DFT results

[PBE+D3(BJ)] S3Se5Sn4 (Pm, monoclinic): mean electron mass = 0.29 electron masses
[revPBE] Mg2N4SiSn (I-4, tetragonal): mean electron mass = 0.27 electron masses
[PBE+D3(BJ)] MoSeTe (Cm) (remark: doubtful): mean electron mass = 0.54 electron masses
[MS2] HfO6PbSrTi (I-4, tetragonal) (remark: doubtful): mean electron mass = 0.85 electron masses
[r2SCAN+D3(BJ)] In6SSe3Te2 (Cm, monoclinic): mean electron mass = 0.14 electron masses
[PBEsol] B3InN4 (P-43m, cubic): mean electron mass = 0.92 electron masses
[PBE+D3(BJ)] MoS8W3 (Imm2, orthorhombic) (remark: doubtful): mean electron mass = 0.55 electron masses
[PBEsol] Mg4O8SiSn (F-43m, cubic): mean electron mass = 0.33 electron masses
[PBE+D3(BJ)] As2Ge3P4Si3 (Cm, monoclinic): mean electron mass = 0.30 electron masses
[LDA (VWN)] CsRbSnCl6 (F-43m): mean electron mass = 0.49 electron masses
[LDA] Na3O9SbTa2 (P-3m1, trigonal): mean electron mass = 0.84 electron masses
[LDA] Ga2S2Te (P1, triclinic): mean electron mass = 0.20 electron masses
[vdW-DF-cx] Cd2HgMg2Se4Te (C2, monoclinic): mean electron mass = 0.11 electron masses
[vdW-DF-cx] Hf2Zr3S10 (C2/m), sheet, 1 layer (remark: doubtful: differences from other cells or methods may come from unequal k-meshes, smearings or other settings): mean electron mass = 0.51 electron masses
[GLLB-SC] W2MoS5Se (Cm), sheet, 2 layers: mean electron mass = 0.37 electron masses
[r2SCAN+D4] BiITe (P6_3mc, hexagonal), 2D form, 1L nanosheet: mean electron mass = 0.21 electron masses
[PBEsol] AlB2GaP4 (P-42m, tetragonal): mean electron mass = 0.33 electron masses
[vdW-DF-C09] GaIn5Se3Te3 (Cm, monoclinic): mean electron mass = 0.07 electron masses
[LDA] ScCl3 (R-3), sheet, 3 layers: mean electron mass = 2.08 electron masses
[PBE] MoO9Te2 (P-3m1, trigonal) (remark: doubtful: the gap is so narrow that the bands may be inverted): mean electron mass = 0.22 electron masses
[revPBE+D3(BJ)] Zn3Cd2S3Se2 (Cm): mean electron mass = 0.12 electron masses
[PBEsol] AlBNP (Pmc2_1, orthorhombic): mean electron mass = 0.53 electron masses
[LDA] Sc2AlInN4 (Pmmm): mean electron mass = 0.26 electron masses
[r²SCAN] CdMg3O6Zn2 (Pm, monoclinic): mean electron mass = 0.28 electron masses
[PW91] AuCl4K (I4/mcm, tetragonal): mean electron mass = 0.76 electron masses
[PBE] AlN6Sc5 (P31m, trigonal): mean electron mass = 0.48 electron masses
[PBEsol] AlGa2In2N6Sc (Cm, monoclinic): mean electron mass = 0.20 electron masses
[r2SCAN+D3(BJ)] AgNa3SSb4Se7 (Cm, monoclinic): mean electron mass = 0.19 electron masses
[LDA] MoSSe (Cm, monoclinic), 2D form, 2-layer slab: mean electron mass = 0.56 electron masses
[r2SCAN+D3(BJ)] delta-GaSe, 2D form, 1L nanosheet: mean electron mass = 0.17 electron masses
[PW91] Al6As2PSb3 (Cm): mean electron mass = 0.12 electron masses
[WC] KPd3RbTe4 (Fdd2, orthorhombic): mean electron mass = 0.51 electron masses